Crystal, System, Theory, Remark, Result
"loss of one H atom from adsorbed SiHCl to the Ni/Si-terminated NiSi(111) surface, leaving SiCl* and H*", -, RPBE//rev-vdW-DF2, the saddle is mainly another motion than the bond's breaking, "E_TS − E_IS, with the adsorbed reactant as initial state 0.37 eV"
breakdown of Ti(HCl)(NH₂) already adsorbed on N/Ti-terminated TiN(100) into Ti(NH₂)* and HCl*, -, optB88-vdW//rev-vdW-DF2, the same calculation in rev-vdW-DF2 missed its lab check; freeing the products takes more than this barrier; a reactant or product has no intact minimum, "E_TS − E_IS, with the adsorbed reactant as initial state 0.43 eV"
NH₃* → NH₂* + H* on Mo(110) precovered with 2.7 N(CH₃)₂/nm², slab area 1.12 × 10⁻¹⁴ cm² per cell, RPBE//rev-vdW-DF2, -, "E_TS − E_IS, with the adsorbed reactant as initial state 0.66 eV; reverse activation barrier from the separately adsorbed products 1.65 eV; transition-state energy relative to that on the clean surface, both referenced to the gas phase 0.07 eV"
Rh(111): NCCN* → 2 CN*, -, r²SCAN+rVV10//rev-vdW-DF2, the same calculation in rev-vdW-DF2 missed its lab check; the slab's lower magnetic state isn't used, "E_TS − E_IS, with the adsorbed reactant as initial state 0.63 eV"
BBB* dissociation to B2* + B* over the Ru/Si-terminated CsCl-type RuSi(110) slab, -, rev-vdW-DF2, this method missed its lab check; the surface itself rearranges; the saddle has no imaginary mode on a rigid slab, "E_TS − E_IS, with the adsorbed reactant as initial state 1.24 eV"
CCHCHCHC* → CHCHCHC* + C* on Ru(101̄1), -, optB88-vdW//rev-vdW-DF2, the same calculation in rev-vdW-DF2 missed its lab check, "E_TS − E_IS, with the adsorbed reactant as initial state 1.33 eV"
the reaction CH3C(CH3)CH3* → CH3C(CH2)CH3* + H* on Mo/N-terminated β-Mo2N(001), -, rev-vdW-DF2, this method missed its lab check, "E_TS − E_IS, with the adsorbed reactant as initial state 0.36 eV"
the reaction Al(Me-amd)I2* → AlI2* + Me-amd* on Al/Ir-terminated IrAl(110), "Me-amd: N,N'-dimethylacetamidinate", rev-vdW-DF2, this method missed its lab check; an adsorbate has partly split, "E_TS − E_IS, with the adsorbed reactant as initial state 0.28 eV"